* saddle point for H diffusing into stepped Rh(211), 15.5 hydrogen atoms per square nanometre adsorbed (11 per cell), the most weakly bound one between its most stable site up to 2.15 Å deep and its most stable site 2.15 to 4.3 Å deep, the others staying on the surface: rev-vdW-DF2 vertical offset of H above the highest atoms of the clean substrate -2.71 Å, H–Rh nearest-neighbour distance 1.68 Å, minimum separation between this H and the remaining H adatoms 3.53 Å, net charge on hydrogen (Bader partitioning) -0.10 e
* NO adsorbed on a (110) molybdenum surface already carrying 2.3 acetylacetonate groups per square nanometer, 1.75 nm² cell, acac: acetylacetonate: r2SCAN+rVV10//rev-vdW-DF2 (remark: the same calculation in rev-vdW-DF2 missed its lab check on clean surfaces; the layer has a lower arrangement that the search missed; the clean surface's cell may differ in width) ΔΔE_ads vs. clean surface (positive = weaker binding) 0.17 eV
* cubic Sc2O3 [Ia-3], Cd on Sc's site, on the 8a site with 6 O neighbours at a mean 2.12 Å, in the growth that favours it most, with chemical potentials relative to the elements of -1.42 eV for Cd and -8.01 eV for Sc: r2SCAN with HSE06 band edges (remark: a lower state may be missing; not checked against measurements) defect formation energy ΔHD,q (q = -1, EF = EV) 3.00 eV, formation energy (EF = Eg/2) 0.16 eV
* the gas-phase protolysis SiHCl3 + HBr → SiBrCl3 + H2: PBE0-D3(BJ)//ωB97X-D3(BJ) (remark: the same calculation in ωB97M-V missed its lab check on activation energies) activation enthalpy at 298 K relative to the separated reactants on the singlet surface 155.8 kJ mol⁻¹
* CuI [F-43m], (111)[1-10] shear loading, all other σij = 0: r2SCAN strain energy at 1.4% shear strain 0.2 meV/atom, strain energy at 3.5% shear strain 1.2 meV/atom, strain energy at 7% shear strain 4.8 meV/atom, strain energy at 10.5% shear strain 10.7 meV/atom, strain energy at 14% shear strain 18.8 meV/atom, strain energy at 17.5% shear strain 29.0 meV/atom
* amorphous ternary oxide containing gallium and zinc in a mole ratio of 1 to 5, O atom (bonded to 2 Ga and 2 Zn; to 1 Ga and 3 Zn without the defect; 2.31 Å from the defect) at an O vacancy (charge 0; the missing O was bonded to 2 Ga and 1 Zn; nearest metals Ga at 1.3 Å, Ga at 1.5 Å, Zn at 2.6 Å, Zn at 3.1 Å and Zn at 3.1 Å): r2SCAN (remark: such values missed their lab check; a learned potential made the glass) nuclear quadrupole coupling constant C_Q of ¹⁷O -3.73 MHz, quadrupolar asymmetry parameter ηQ 0.67
* a-SnO2, reaction Sn-O + NH3 → Sn-NH2 + H-O of one molecule with one Sn-O bond, one typical site: 2.12 Å bond, attacked Sn with 6 O neighbors, leaving O with 4 Sn neighbors, angles to the bond 95°, 100° and 117°: PBE0-D3(BJ) on r2SCAN+rVV10 geometries (remark: barely checked against measurements; a learned potential made the glass; other bonds change too; probably about 0.2 eV too low, to judge by coupled cluster on molecules; the search is unsure in glasses with a metal; includes the molecule's move from another atom, where it may react more easily) ΔE‡ relative to the molecule's lowest minimum beside the bond 0.75 eV
* ZnO:S (P6₃mc) with [S] = 5.9×10²⁰ cm⁻³ (1.39% of O sites), periodic charge-neutral doping, pristine r2SCAN lattice constants, SOC not included: LAK on r2SCAN geometries (remark: not checked against measurements) conduction band velocity normalized to the undoped band's at the level one electron per dopant would reach (corrected for the dopant array's band folding) 1, spectral weight of the unfolded conduction band at the hypothetical EF for n = N_dopant 98 %, S contribution to the conduction band at the energy reached by filling it with one electron per dopant 0.8 %, projection of the pristine host conduction band onto the atom the dopant replaces, at the Fermi energy assuming one electron per dopant 0.7 %
* reactant adduct in the vapor-phase protolysis step In(CH3)2F + HF → In(CH3)F2 + CH4, S = 0: PW6B95-D3(BJ)//ωB97X-D3(BJ) (remark: not checked against measurements) H − H(separated reactants) at 298 K -65.5 kJ mol⁻¹
* InGaZnO4 [P2/m], N on O's site next to Zn on Ga's site, with its cations ordered, on the O site with 2 Ga + 2 Zn neighbours at a mean 1.99 Å, net spin 2 μB at charge +2 and 1 μB at charge +1, in a metastable form at charge +2: HISS (remark: one charge is never the lowest (negative U); such values missed their lab check) reorganisation energy λ for q = +2, starting at the q = +1 equilibrium geometry 1.45 eV, electron–phonon coupling strength (Huang–Rhys factor) in charge state +2, from the geometry of charge state +1 54, effective harmonic phonon energy of the q = +2 potential energy curve in the +2/+1 configuration coordinate diagram 24 meV, reorganisation energy λ for q = +1, starting at the q = +2 equilibrium geometry 1.58 eV, electron–phonon coupling strength (Huang–Rhys factor) in charge state +1, from the geometry of charge state +2 57, effective harmonic phonon energy of the q = +1 potential energy curve in the +2/+1 configuration coordinate diagram 25 meV
* excess Mg atom in non-crystalline W50Si20N30, initial guess: largest voids, structure relaxed, mean across sites: r2SCAN (remark: a learned potential made the glass) Bader partial charge of magnesium at the transition state of the lowest-activation-energy hop 1.66 e, Bader atomic volume of Mg at the saddle point of the lowest-barrier jump 4.9 Å^3, magnetic moment of Mg at the saddle point of the lowest-barrier hop 0 Bohr magnetons, dNN(Mg) at the saddle point of the lowest-barrier hop 2.01 Å
* quartz-type GeO2, point defect Hf_Ge, charge +1, spin 1/2, about C1 symmetry, nucleus: O with 1 Ge at 1.74 Å and 1 Hf at 1.90 Å, 3.05 Å from the atom with the most spin: r2SCAN on HSE06 geometries ¹⁷O quadrupole coupling constant -4.01 MHz, spin density integrated over the atom's Voronoi cell 0.081 electrons
* Ge(110) whose top Ge atoms each carry one H, after 1.5 O per nm² have adsorbed, reaction H2O(g) → O(surface) + H2(g), surface unit cell of 1.36 nm²: rev-vdW-DF2//r2SCAN+rVV10 (remark: r2SCAN+rVV10 missed its lab check on metals) ΔEr averaged over coverage from 0 to this value -0.19 eV
* clean W(110) surface, Cl atom (bonded to Ta) of intact adsorbed TaCl5, 0.88 nm⁻² coverage: r2SCAN ΔSCF on r2SCAN+rVV10 geometries (remark: its lab check passed, but had no case like this; partly dissociated, with a bond stretched by over 18%; at best metastable, as a reacted form is lower; a charge-transfer final state, so the main line may lie higher) Cl 2p3/2 binding energy (referenced to the Fermi level, calibrated to one measured line) 198.27 eV
* dissociation step O2(a) → 2 O(a) over Ir(211) with an acac surface density of 1.6 nm⁻², 1.82 nm² cell, acac: acetylacetonate: harmonic transition-state theory on r2SCAN+rVV10//rev-vdW-DF2 (remark: the same calculation in rev-vdW-DF2 missed its lab check on clean surfaces' barriers; the layer has a lower arrangement that the search missed; the search may have missed a lower arrangement of the layer; no saddle was found on the path; may be too fast, as any rise to the separated fragments isn't counted) log10(k_rev/s⁻¹) at 300 °C, per site at unit coverages -11.5
* oxygen vacancy with added fluorine near the interface between Si4O5N2 and (001) silicon, 0.6 Å from interface 2 on the Si side: HISS (remark: one site in one model; a nearby site is lower; a lower state of another sort isn't counted; not checked against measurements) energy change on passivation, with atoms exchanged with F2 molecules and the Fermi level at the centre of the silicon band gap (negative if energy is released) -3.67 eV, reaction energy for passivation by HF with release of 1/2 H2 (EF at Si mid-gap, negative = exothermic) -0.63 eV
* Si-Si bond breaking in Si(OH)F-Si by OH⁻/N(CH3)4⁺ in water, edge site, ten-atom Si cage with H termination, (100)-face cluster model, associative route in 1 M pre-associated etchant with 3 extra explicit solvent waters: ωB97M-V/SMD//B3LYP-D4 (remark: this method missed its lab check) gas-phase electronic contribution to ΔG‡ at 25 °C 91.1 kJ mol⁻¹, contribution of implicit solvation to the free energy of activation at 25 °C -31.0 kJ mol⁻¹, ΔZPE term of the free-energy barrier ΔG‡ at 25 °C -10.4 kJ mol⁻¹, thermal enthalpy contribution to ΔG‡ at 25 °C -4.1 kJ mol⁻¹, activation entropy term −TΔS‡ at 25 °C 10.3 kJ mol⁻¹
* the gas-phase ligand exchange Rh(Me-amd)(CO)2 + Si2H6 → RhH(CO)2 + CH3NC(CH3)N(CH3)SiH2SiH3, Me-amd: N,N'-dimethylacetamidinate: transition-state theory with Eckart tunneling on r2SCAN-D4//ωB97X-D3(BJ) (remark: not checked against measurements) log10(k∞/cm³ molecule⁻¹ s⁻¹) at 100 °C -21.6, log10(k∞/cm³ molecule⁻¹ s⁻¹) at 200 °C -19.9, log10(k∞/cm³ molecule⁻¹ s⁻¹) at 300 °C -19.1, log10(k∞/cm³ molecule⁻¹ s⁻¹) at 400 °C -18.4
* wurtzite AlN, Y_Al-O_N pair, charge 0, spin 1/2, about C1 symmetry, nucleus: Al with 4 N at 1.86 to 1.90 Å, 3.09 Å from the atom with the most spin: r2SCAN on HSE06 geometries (remark: this charge is never the stable one) spin density integrated over the atom's Voronoi cell 0.015 electrons
* amorphous indium gallium zinc oxide with an atomic ratio of In:Ga:Zn = 5:1:6, O atom (bonded to 1 In, 1 Ga and 2 Zn; to 1 In, 1 Ga and 1 Zn without the defect; 3.66 Å from the defect) at an O vacancy holding one H (charge +1; as H on metal; the missing O was bonded to 2 In and 2 Zn; nearest metals Zn at 2.0 Å, In at 2.1 Å, In at 2.1 Å, Ga at 3.7 Å and Ga at 3.7 Å): LAK on r2SCAN geometries (remark: such values missed their lab check; a learned potential made the glass; includes a lasting rearrangement of the glass) nuclear quadrupole coupling constant C_Q of ¹⁷O 2.51 MHz
* tungsten substituted on a Ti site at the CSL interface between C54-type TiSi2(001) and bilayer graphene, substituting on the most open Ti site, one solute atom per 0.59 nm², matched at 1:4 surface cells, rotated by 0.1°, graphene strained by -2.8% and -3.4%, with a the shortest axis and c the longest: r2SCAN+rVV10 (remark: not checked against measurements; an idealized interface, with no sites tried inside the graphene) energy change on moving the solute from a substitutional site in bulk TiSi2 to the segregation site 0.69 eV
* intermediate in the aqueous cleavage of the Ti-N bond of TiF3-NHTi(OH)3 (a cluster model of the oxidised surface of a nitride of Ti) by HF2⁻, 3 further explicit waters, etchant at 1 mol/L, a path on which the metal first binds the new group; at this point: with the bond whole and a new group other than water on the metal: ωB97M-V/SMD//B3LYP-D4 bond order (Wiberg) of the Ti–N linkage to the departing fragment 0.48, IAO net charge q(Ti) of the central atom 1.63 e, IAO charge on the leaving N -0.96 e, Wiberg bond index of the newly formed Ti–O bond 0.43
* ordered Mg0.25Zn0.75Se [P-43m], point defect W_Mg, ordered alloy: r2SCAN (remark: the spin is unsure) unpaired-electron count n_unp at a net charge of +3 1, unpaired-electron count n_unp at a net charge of +2 2, W site-projected magnetic moment inside the PAW augmentation sphere, defect charge +3 0.83 Bohr magnetons, W site-projected magnetic moment inside the PAW augmentation sphere, defect charge +2 1.60 Bohr magnetons
* Zn2SnO4 (P4122) with 12.5% Hf substitution for Zn (3.1×10²¹ cm⁻³), supercell with periodic neutral dopants, first shell 6 O, lattice vectors of the undoped host (r2SCAN), local symmetry 1: r2SCAN (remark: not checked against measurements; another form is close in energy, and other methods may prefer it) c-axis lattice strain upon cell relaxation 1.488 %, lattice strain perpendicular to the c axis upon cell relaxation 1.337 %, (Δa/a)/N_dopant 4.50 Å^3, theoretical bandgap shift caused solely by the dopants' lattice strain -0.176 eV